Computed values

At the r2SCAN meta-GGA level, LaYW2C3 in Cm shows an imaginary part of the interband dielectric function at 0.5 eV of 48, an imaginary part of the interband dielectric function at 0.75 eV of 37, an imaginary part of the interband dielectric function at 1 eV of 33, an imaginary part of the interband dielectric function at 1.25 eV of 30, an imaginary part of the interband dielectric function at 1.5 eV of 22 and an imaginary part of the interband dielectric function at 2 eV of 13.